1. tetragonal ordered InSb$_{0.5}$P$_{0.5}$ (space group P$\bar{4}$m2): revTPSS ΔE$_{mix}$ vs. F$\bar{4}$3m InP and F$\bar{4}$3m InSb 47.16 meV per atom